Simulation summary

Calculations on a H interstitial neighboring La replacing Hf in HfSiO$_4$ in #141 (charge +1, spin 1/2, about C1 symmetry, nucleus: O with 1 Si at 1.65 Å and 1 Hf at 2.08 Å, with the most spin) with PBEsol on HSE06 geometries (remark: the defect's images may have set the spin's place) yield an isotropic hyperfine parameter a for ¹⁷O of -34.7 MHz, an anisotropic ¹⁷O hyperfine coupling constant b (A∥ = a + 2b) of -68.7 MHz, a ¹⁷O quadrupole coupling constant of -6.21 MHz and a site spin magnetisation (Voronoi-cell integration) of 0.429 electrons. Calculations on Sn on Si's site next to interstitial Li in alpha-quartz SiO2 in P3221 (charge 0, spin 1/2, about C1 symmetry, nucleus: O with 1 Si at 1.60 Å, 1 Li at 1.86 Å and 1 Sn at 2.07 Å, 2.07 Å from the atom with the most spin) with r²SCAN on HSE06 geometries yield a ¹⁷O quadrupole coupling constant of -4.48 MHz and a site spin magnetisation (Voronoi-cell integration) of 0.006 electrons. Calculations on a Ga atom (bonded to 4 O; to 5 O without the defect; 2.59 Å from the defect) at interstitial H (charge -1; as a hydroxyl; nearest metals Zn at 2.5 Å, Zn at 2.5 Å, Ga at 2.6 Å, Ga at 2.6 Å and Ga at 2.9 Å) in amorphous In-Ga-Zn-O (In:Ga:Zn = 1:2:1) with r2SCAN (remark: not checked against measurements; a learned potential made the glass; metals trap two of the electrons, and in HSE06 such forms are almost never as stable as charge +1; includes a lasting rearrangement of the glass; without the cell's charged background, about 0.2 eV higher per unit of positive charge; with the core hole its sign may differ) yield a ΔE$_B$(Ga 1s, initial state) with respect to the pristine-film Ga average of 0.38 eV and a defect-induced initial-state shift in the Ga 1s binding energy of the same atom of 0.07 eV. Calculations on the first transition state in the aqueous cleavage of the Si-H bond of Si(OSiH3)2(SiH3)-H (a cluster model of silicon's native oxide) by HF2⁻ (3 further explicit waters, etchant at 1 mol/L, associative path; at this point: Si-F forms and H transfer) with ωB97M-V/SMD//B3LYP-D4 yield a Si(central)–H(leaving) Wiberg index of 0.88, a q$_{IAO}$(central Si) of 1.19 e, a q$_{IAO}$(leaving H) of -0.18 e and a Wiberg bond index (WBI) for the incipient Si–F bond of 0.23. Calculations on W on Sb's site in BiSbTe3 in P2/m (an ordered alloy) with r²SCAN+rVV10 yield a W–Te nearest-neighbour bond length for charge 0 of 2.80 Å and a W off-site displacement, q = 0 of 0.18 Å. With r²SCAN on HSE06 geometries, we obtain for Mg replacing Zr neighboring C replacing O in monoclinic ZrO$_2$ in #14 (charge 0, spin 1, on the O site with 3 Zr at a mean 2.09 Å, about C1 symmetry, nucleus: O with 3 Zr at 2.15 to 2.21 Å and 1 Mg at 2.27 Å, 2.7 Å from the atom with the most spin) a ¹⁷O quadrupole coupling constant of 0.84 MHz and a site spin magnetisation (Voronoi-cell integration) of 0.038 electrons. Calculations on Cu replacing Os in OsAl in #221 (rich limits set by the pure elements or spontaneous vacancies, ignoring other compounds) with RPBE on r²SCAN geometries (remark: not checked against measurements) yield a defect formation energy of dissolved Cu, Os-rich chemical potentials, bulk Cu reference of 0.08 eV and a defect formation energy of dissolved Cu, Al-rich chemical potentials, bulk Cu reference of -0.65 eV. Calculations on the reaction RuF5* → RuF4* + F* on Ru(0001) precovered with 13.8 Al per nm² (1.02 nm² cell) with harmonic transition-state theory on rev-vdW-DF2 (remark: this method missed its lab check on clean surfaces' barriers; may be too fast, as any rise to the separated fragments isn't counted; further bonds break past the saddle) yield a log10 of the reactive sticking coefficient at 300 °C of 0.0.